{"formula": "TiGe", "sg": "P6_3/mmc", "case": "NiAs-type input structure", "xc": "r²SCAN", "volume per atom [Å³/atom]": 17.9}